Task: estimate the HSE06 result for a Li_i center in monoclinic HfO2 in P21/c (remark: this charge state isn't settled).
Answer: Li–O nearest-neighbour bond length for charge -1 1.87 Å

Task: estimate the rev-vdW-DF2 result for an adatom of Ni on free-standing monolayer 1T-HfS2 (remark: not checked against measurements).
Answer: binding energy of the free neutral atom to the sheet (positive if bound) 4.45 eV

Q: What does HSE06-D3(BJ)//r²SCAN+rVV10 give for the reaction C4H10O3P* + H* → C4H10 + HO3P* at a full inhibitor layer of butylphosphonic acid (bound by BuPO3H2 + OH* → PC4H10O3* + H2O; 3.4 per nm²) on amorphous SiO2 film surface with an areal OH density of 4.1/nm² (1.45 nm² cell) (remark: r2SCAN+rVV10 missed its lab check on layers' densities and losses; one patch of a glass that a learned potential made; the slab has a lower form)?
A: The kinetic barrier is 3.50 eV.

Q: What does ωB97M-V/SMD//B3LYP-D4 give for Si(OSiH3)3–OSiH3 + H2O (aqueous Si–O cleavage, SiO2 cluster model) (3 further explicit waters, in pure water, associative path) (remark: this method missed its lab check)?
A: The Gibbs free energy of the reactant complex relative to the separated reactants at 25 °C is 29.3 kJ mol⁻¹, the relative Gibbs energy of intermediate 1 (adduct, 25 °C, separated reactants = 0) is 60.8 kJ mol⁻¹, the relative Gibbs energy of the adduct INT2 (25 °C, separated reactants as zero) is 89.0 kJ mol⁻¹ and the ΔG of the product complex vs. separated reactants (25 °C) is 31.5 kJ mol⁻¹.

Q: What does ωB97M-V//ωB97X-D3(BJ) give for the gas-phase dissociative ionization e⁻ + Ru(allyl)Cl(CO)2 → Ru(allyl)Cl(CO)⁺ + CO + 2 e⁻ (remark: not checked against measurements)?
A: The thermochemical threshold E_th(0 K) is 9.28 eV.

Q: What does LAK on r²SCAN geometries give for a Ga atom (bonded to 4 O at 1.80 to 1.88 Å) (the highest in coupling of 3 such) in InGaZnO4 (amorphous) (defect-free, quenched sample 3) (remark: such values missed their lab check; a learned potential made the glass)?
A: The C_Q (e²qQ/h) of ⁷¹Ga is 20.7 MHz.

Q: What does r²SCAN+rVV10 give for layered hexagonal GaN co-doped with 33.3 cat% Mg and 16.7 cat% Nb, held flat (stress-free, one quasi-random Ga24Mg16Nb8N48 cell)?
A: The effective coordination number (ECN) of Ga is 4.3, the d_mean(Ga), bond length is 2.006 Å, the effective coordination number (ECN) of Nb is 4.5, the d_mean(Nb), bond length is 2.009 Å, the effective coordination number (ECN) of Mg is 4.5 and the d_mean(Mg), bond length is 2.106 Å.

Q: What does r2SCAN give for TiN in Fm-3m (in shear on (111) along [-1-12], other stresses relaxed) (remark: this method missed its lab check; in r2SCAN an instability sets in before the peak)?
A: The τ_ideal (true shear stress, first peak) is 31.0 GPa and the theoretical shear strength normalised by the shear modulus is 0.139.

Task: estimate the PBEsol on HSE06 geometries result for Va_Zn-In_Zn in ZnO (charge +1, spin 1, about Cs symmetry, nucleus: In with 4 O at 1.99 to 2.14 Å, part of the defect, 4.57 Å from the atom with the most spin).
Answer: atomic spin population (Voronoi partitioning) 0.000 electrons

Q: What does RPBE ΔSCF on r²SCAN+rVV10 geometries give for a C atom (bonded to 3 H and Si, and to Ti of the surface; one of 2 alike) of intact adsorbed SiMe3(NHSiMe3) on bare TiSi2 (001) substrate (C54 phase) (coverage 0.64 per nm²) (remark: not checked against measurements; the thin slab distorts; the surface is metastable, as it has a lower form; a bond of the surface opens)?
A: The core-level C 1s binding-energy shift (relative to C bonded to 3 H and Si in gaseous SiMe3(NHSiMe3), after adding the adsorbate-free surface's work function) is -1.31 eV.

Q: What does HISS give for hydrogen interstitial (H_i) in amorphous Ga-Zn oxide with Ga:Zn = 5:1 (174-atom sample no. 5, Fermi level at the conduction band minimum, against ½H2) (remark: a learned potential made the glass; the activation energy is too high, to judge by measurements)?
A: The E_f + E_m (lowest formation energy, long-range migration barrier), q = +1 is 1.51 eV.

Q: What does r²SCAN-D4//rev-vdW-DF2 give for solid Ti(C14H25N2)2(NMe2)2 (C14H25N2 has SMILES CC(=NC1CCCCC1)[N-]C1CCCCC1) (molecular crystal, space group P21, 2 formula units per primitive cell) (remark: the same calculation in rev-vdW-DF2 missed its lab check on differences between like compounds)?
A: The E_sub (no ZPE or thermal corrections) is 146.0 kJ mol⁻¹, the ΔH_sub(298 K) estimated as ΔE_static − 2RT is 141.0 kJ mol⁻¹ and the D4 contribution to ΔE_sub (static) is 110.4 kJ mol⁻¹.

Task: estimate the r²SCAN-D4//PBE0-D3(BJ) result for the gas-phase reaction Hf(nBu)Cl3 → HfHCl3 + C4H8 (C4H8: 1-butene) (remark: not checked against measurements).
Answer: reaction enthalpy at 298 K 137.2 kJ mol⁻¹

Q: What does ωB97X-D3(BJ) give for gaseous Fe(C4H6)⁻ (quartet, anion of: (butadiene)iron) (remark: a ground state's spin is unsure)?
A: The shortest Fe–C bond length (central atom to ligand) is 2.090 Å and the longest center-to-ligand Fe–C distance is 2.444 Å.

Q: What does r2SCAN give for H_i in a-In-Ga-Zn-O (In:Ga:Zn = 1:2:1) (charge -1, as a hydroxyl whose O is bonded to Ga at 2.05 Å, Ga at 2.20 Å, In at 2.40 Å, with the next O 1.7 Å from H) (remark: a learned potential made the glass; this method's wavenumbers just missed their lab check)?
A: The ω(O-H), harmonic stretch is 3294 1/cm, the O–H distance is 0.984 Å and the Bader atomic charge of H is 0.59 e.

Task: estimate the r²SCAN+rVV10 result for rearranged NH2/NH-terminated amorphous Si3N4 after replacement of 0.9 NH2/nm² with Cl (1.16 nm² cell) (remark: one patch of a glass that a learned potential made).
Answer: energy of the highest occupied electronic state in the slab's upper half, with the vacuum level at zero -5.26 eV and lowest unoccupied eigenvalue of the upper half of the slab, aligned to the vacuum level -0.93 eV

Q: What does optB86b-vdW on r²SCAN geometries give for a W_Mo center in Mo2C in Pbcn (rich limits set by the pure elements or spontaneous vacancies, ignoring other compounds) (remark: not checked against measurements)?
A: The W impurity formation energy in the Mo-rich limit, referenced to bulk W is 0.11 eV and the W impurity formation energy in the C-rich limit, referenced to bulk W is -0.17 eV.

Q: What does ωB97X-D3(BJ) give for gaseous Si3Cl8⁻ (doublet, anion of: octachlorotrisilane)?
A: The lowest Hirshfeld spin population (N_α − N_β) on one Si atom is 0.19 and the max. Hirshfeld spin on any one Si atom is 0.37.

Task: estimate the r²SCAN with HSE06 band edges result for a C_i center in ordered Hf0.5Zr0.5O2 in P21 (an ordered alloy) (remark: a lower state may be missing).
Answer: q_max (stable charge states) 4 e and lowest stable charge state q -2 e

Q: What does transition-state theory on HSE06-D3(BJ)//r²SCAN+rVV10 give for the reaction RuCp2 → Ru(C5H5)* + C5H5* (RuCp2 = bis(cyclopentadienyl)ruthenium) on amorphous Ta2O5 film surface with an areal OH density of 4.7/nm² (1.27 nm² cell, gas at 10 Pa) (remark: r2SCAN+rVV10 missed its lab check on sticking probabilities; one patch of a glass that a learned potential made; the saddle may be that of another motion; the slab has a lower form; with estimated vibrations)?
A: The log10 of the first-order rate constant for reaction of the adsorbed species, in s⁻¹, at 250 °C is -14.1.

Q: What does r²SCAN on r²SCAN+rVV10 geometries give for a surface W atom (bonded to 10 W, and to 2 C of the adsorbate; level with the adsorbate-free surface's top heavy atom; one of 2 alike) beside intact adsorbed 3-hexyne on bare W(110) slab (coverage 0.88 per nm²)?
A: The ground-state QTAIM charge of W is 0.30 e and the Bader charge on core-ionised W, counting the hole's positive charge is -0.28 e.

Task: estimate the harmonic transition-state theory on r²SCAN+rVV10//rev-vdW-DF2 result for CHCHCHC(ads) → CHCHC(ads) + CH(ads) on mixed-terminated (Co/Si) CoSi(100) (remark: the same calculation in rev-vdW-DF2 missed its lab check on barriers; the slab's lower magnetic state isn't used).
Answer: log₁₀ of the forward rate constant k_f (s⁻¹) at 200 °C -2.2, log₁₀ of the forward rate constant k_f (s⁻¹) at 300 °C 0.6, log₁₀ of the forward rate constant k_f (s⁻¹) at 400 °C 2.5 and log10 of the reverse rate constant in s⁻¹ at 300 °C, per site at unit coverages 4.2

Task: estimate the ωB97X-D3(BJ) result for the gas-phase oxidative addition Ru(acac)2(CO) + SiH4 → RuH(SiH3)(acac)2(CO) (acac: acetylacetonate) (remark: a species has a lower, rearranged form).
Answer: Hirshfeld charge at the Ru center of the product 0.41 e

Task: estimate the harmonic transition-state theory on RPBE//rev-vdW-DF2 result for the reaction Ru(C6H6)(tmm)* → Ru(CH2C(CH)CH2)(C6H6)* + H* on Ru(0001) (tmm: trimethylenemethane).
Answer: log10 of the reverse rate constant in s⁻¹ at 300 °C, per site at unit coverages -8.4 and log10 of the reactive sticking probability at 300 °C -8.1

Task: estimate the harmonic transition-state theory on rev-vdW-DF2 result for the dissociation of Al(acac)(CH3)* into Al(CH3)* and acac* on Al/Rh-terminated RhAl(110) (acac: acetylacetonate) (remark: this method missed its lab check on barriers).
Answer: log₁₀ of the forward rate constant k_f (s⁻¹) at 200 °C 0.0, log₁₀ of the forward rate constant k_f (s⁻¹) at 300 °C 2.8, log₁₀ of the forward rate constant k_f (s⁻¹) at 400 °C 4.8 and log10 of the reverse rate constant in s⁻¹ at 300 °C, per site at unit coverages 8.7

Task: estimate the rev-vdW-DF2 result for an ordered monolayer of the thiol C10H5F17S (R-SH → RS* + H*, R = 1H,1H,2H,2H-perfluorodecyl, H* on a surface anion) on bare (0001)-oriented α-Al2O3 substrate (3.41 molecules per nm², 2 per cell) (remark: not checked against measurements).
Answer: monolayer formation energy per molecule from the uncoated substrate and the vapor (negative values favorable) -2.12 eV and energy change per unit area on reaction of the gas with the uncoated surface (negative if energy is released) -7.2 eV/nm²

Q: What does RPBE on r²SCAN+rVV10 geometries give for one Sb atom on free-standing monolayer 1T-HfSe2 with two Se vacancies, one in each face and as close as they can be (remark: the same calculation in r2SCAN+rVV10 missed its lab check; may not be converged; the empty opening is metastable)?
A: The E_sheet + E_free atom − E_sheet+atom at the most stable site is 3.39 eV, the penetration transition-state energy vs. free atom is -1.90 eV, the lowest-energy-site energy with respect to an adatom on the pristine monolayer is -3.35 eV and the energy change from an adatom on the pristine sheet to the transition state for crossing the sheet is -1.87 eV.

Q: What does HSE06 (partly with r²SCAN force constants) + T-matrix and Boltzmann transport give for a Bi_C center in β-SiC (charge +1, no free-carrier scattering, 1e20 defects/cm³, 300 K, relaxation-time approximation) (remark: the same calculation in r2SCAN missed its lab check on dopants that give free carriers; the defect's scattering is probably a little low)?
A: The 50% accumulation frequency of the lattice thermal conductivity is 6.1 THz and the cutoff phonon mean free path for 50% accumulation of κ_lat is 100 nm.

Q: What does HSE06 give for Ag_Pt point defect in suspended monolayer 1T-PtSe2 (remark: a charge is only barely stable)?
A: The q at E_F = E_VBM + E_g/2 is 0.00 e, the upper end of the range of stable charges is 1 e and the minimum stable defect charge q_min is -1 e.

Q: What does optB88-vdW//rev-vdW-DF2 give for the reaction CHOH* → CH* + OH* on Al/Sc-terminated Al3Sc(111) (remark: not checked against measurements)?
A: The reaction energy E_rxn, non-interacting separate adsorbates is -1.48 eV.

Task: estimate the r2SCAN result for a Zn atom (bonded to 4 O; 3.67 Å from the defect) at an O vacancy holding one H (charge +1; as H on metal; the missing O was bonded to 4 Zn; nearest metals Zn at 1.7 Å, Zn at 2.1 Å, Zn at 2.8 Å, Zn at 3.2 Å and Zn at 3.6 Å) in amorphous Ga-Zn oxide (Ga:Zn = 1:5) (remark: such values missed their lab check; a learned potential made the glass; includes a lasting rearrangement of the glass).
Answer: ⁶⁷Zn quadrupolar coupling constant C_Q -12.5 MHz and asymmetry η_Q of the quadrupole coupling tensor 0.41

Q: What does r2SCAN give for a Ge_Si center in Si2CN4 in Aea2 (remark: this charge state isn't settled)?
A: The Q_Bader(Ge), q = -2 is 1.20 e.